antifluorite sodium selenide, at 3 GPa / DFT-PBE / effective mass of electrons 0.24 m_e
CdBeSSe in P3m1 / DFT-PBE / effective mass of electrons 0.19 m_e
BAlP₂ in P4̄m2 / DFT-PBE (remark: doubtful) / effective mass of electrons 0.46 m_e
antifluorite rubidium sulfide, biaxially strained by -1.6% in the (001) plane / MS2 / effective mass of electrons 0.37 m_e
Al3PAsSb in Imm2 / TPSS (remark: doubtful) / effective mass of electrons 0.33 m_e
zinc-blende BP in F-43m, +1.5% biaxial strain in the (110) plane, other dimensions held / DFT-r2SCAN / effective mass of electrons 0.30 m_e; vs lab value: unstrained BP (zincblende, F-43m): electron mass 0.67 m_e (300 K)
cristobalite-type boron arsenate in I4̄, at 9 GPa / DFT-r2SCAN / effective mass of electrons 0.61 m_e
delafossite InCuO₂ / r²SCAN+D3(BJ) / effective mass of electrons 0.50 m_e
SrWSe₄ in I4₁/a / r²SCAN+rVV10 / effective mass of electrons 0.83 m_e
3C-SiC in F-43m, at 6 GPa / DFT-PBE / effective mass of electrons 0.29 m_e; vs lab value: SiC (zincblende, F-43m) at ambient pressure: electron mass 0.31 m_e
Na2Te in Fm-3m, -0.8% biaxial strain in the (001) plane / GLLB-SC / effective mass of electrons 0.27 m_e
InAlO₃ in R3m, under biaxial strain of +2.4% in the (0001) plane, other dimensions fixed / DFT-r2SCAN / effective mass of electrons 0.27 m_e
wurtzite AlN in P63mc / DFT (LDA) / effective mass of electrons 0.41 m_e
BeTe in F-43m, +2% uniaxial strain along [111], other dimensions held / mBJ / effective mass of electrons 0.41 m_e
aluminum arsenide (AlAs), at 1 GPa / WC / effective mass of electrons 0.31 m_e; vs lab value: AlAs (F-43m) at ambient pressure: electron mass 0.71 m_e (density-of-states, X minimum)
α-quartz silica in P3₁21, biaxially strained by -1% in the (0001) plane / DFT (LDA) / effective mass of electrons 0.59 m_e; vs lab value: SiO2 (amorphous): electron mass 0.5 m_e (film, tunnelling effective mass, thermally grown thin oxide, Fowler-Nordheim tunnelling)
InBN₂ in P4̄m2 / DFT-PBEsol / effective mass of electrons 0.16 m_e
Ga₂AlP₂N in Cm / DFT-PBEsol / effective mass of electrons 0.13 m_e
Sc₂GaN₃ in I4/mmm / DFT-PBEsol / effective mass of electrons 0.23 m_e
Al₃SbAs₂ in I4̄m2 / DFT-PBEsol (remark: doubtful) / effective mass of electrons 0.33 m_e
gallium phosphide (GaP), at 0.5 GPa / DFT-r2SCAN / effective mass of electrons 0.30 m_e; vs lab value: GaP (zincblende, F-43m) at ambient pressure: electron mass 0.35 m_e (X minimum)
rock-salt CaS in Fm-3m, +2% uniaxial strain along [001], other dimensions held / PBE+D4 (remark: doubtful) / effective mass of electrons 0.42 m_e
InB3N4 in P-43m, +1.5% biaxial strain in the (001) plane, other dimensions held / DFT-r2SCAN / effective mass of electrons 0.83 m_e
lithium zirconium nitride (Li₂ZrN₂) in P3̄m1, biaxially strained by +1.6% in the (0001) plane / DFT (LDA) / effective mass of electrons 0.78 m_e